First-principles data

Task: estimate the r²SCAN result for sodium copper rhodium oxide (NaCu4Rh8O16) (P-6m2) (remark: the magnetic order is undecided).
Answer: magnetic moment 0.1 μB per atom

Q: What does HSE give for NaLiAl3SbTe4 (Pm)?
A: The computed minimum direct energy gap is 1.95 eV and the computed electronic band gap Eg with SOC included is 1.84 eV.

Task: estimate the HSE result for HfSi2N4 (R-3m).
Answer: computed minimum direct energy gap 3.45 eV and density 6.00 g/cm³

Task: estimate the r²SCAN+rVV10 result for Tm11Sb2Te20 (P2/m) (remark: 4f moments left out).
Answer: magnetic moment 0.0 μB per atom

Task: estimate the r²SCAN result for iron silicide (Fe4Si) (R-3m).
Answer: average volume per atom 11 Å3/atom

Task: estimate the r²SCAN result for niobium tin boride (Nb2SnB2) (Pmmn).
Answer: magnetic moment 0.0 μB per atom

Q: What does GGA-PBEsol give for rubidium copper telluride (RbCuTe) (P213)?
A: The E_form is -0.5 eV atom⁻¹.

Task: estimate the r²SCAN result for Sn5V6O24 (P1).
Answer: magnetic moment 0.0 μB per atom

Task: estimate the band alignment in G0W0 (on r²SCAN's bands) result for a (0001) slab of cesium barium strontium oxide (Cs2Ba2SrO4) (P3m1).
Answer: G0W0 ionization potential 2.64 eV and EA (G0W0, most stable surface) -0.31 eV

Task: estimate the r²SCAN result for a (010) slab of Cu-Au-Zn compound Cu2AuZn3 (Immm).
Answer: vacuum work function 4.6 eV

Q: What does RPBE against the same structure relaxed again give for pyrochlore Lu2Ti2O7 (Fd-3m) (compare: structure)?
A: The E − E_ref (RPBE, ref: lower-energy structure in the trial report) is 96 meV atom⁻¹.

Task: estimate the r²SCAN result for nickel hydride (Ni4H3) (I4/mmm).
Answer: E_form 0.0 eV atom⁻¹

Task: estimate the r²SCAN+U result for mercury vanadium oxide (HgVO3) (Pnma).
Answer: computed minimum direct energy gap 0.79 eV

Q: What does r²SCAN give for the (001) surface of Pd3Tl (Pmm2)?
A: The non-dissociative H2O adsorption energy with the r2SCAN functional is -0.43 eV.

Task: estimate the r²SCAN result for Li4MgGa2SnO8 (C2/m).
Answer: E_form -2.2 eV atom⁻¹

As measured, SiC (α, P63mc) has a band gap of 2.99 eV (300 K, indirect).
Q: What does HSE give for SiC (Cmc21)?
A: The computed band gap Eg is 3.2 eV.